Simulation summary

According to AM05, delafossite copper gallium oxide in R-3m ([11-20] axis strained uniaxially by +0.75%) has an average electron effective mass of 0.44 m₀. According to r2SCAN+rVV10, TaW2 in Fd-3m (remark: doubtful: it includes the strain energy of another functional's geometry) has a formation energy from the elements of 0.07 eV per atom.